Q: What does PBEsol give for ZnMg<sub>7</sub>SeTe<sub>7</sub> [Pmm2, no. 25]?
A: The electron effective mass is 0.17 electron masses.

Q: What does r2SCAN give for Y<sub>2</sub>SrF<sub>8</sub> [C2, no. 5] (remark: doubtful)?
A: The electron effective mass is 1.10 electron masses.

Task: estimate the PBEsol result for Ag<sub>2</sub>MgSiS<sub>4</sub> [Fmm2, no. 42].
Answer: electron effective mass 0.22 electron masses

Task: estimate the r2SCAN+D3(BJ)+SOC result for Ta<sub>3</sub>TeI<sub>7</sub> [P6<sub>3</sub>mc, no. 186].
Answer: electron effective mass 0.98 electron masses